{"compound": "ZrTe₅", "space_group": "Cmcm", "system": "W replacing Zr (W_Zr), 1 of 6 replaced", "method": "rev-vdW-DF2", "remark": "doubtful: the moment doesn't fit the electron count, so bands are partly filled on this k-mesh", "total spin moment per cell [μ_B]": 0.825, "maximum atom-resolved spin moment [μ_B]": 0.538}
{"compound": "BiSb₃Te₆", "space_group": "Cm", "system": "neutral vacancy on the Sb sublattice (V_Sb) (site 1 of 3), simulation box of 30 atoms", "method": "PBE+D3(BJ)", "remark": "doubtful", "total spin moment per cell [μ_B]": 0.360, "maximum atom-resolved spin moment [μ_B]": 0.026}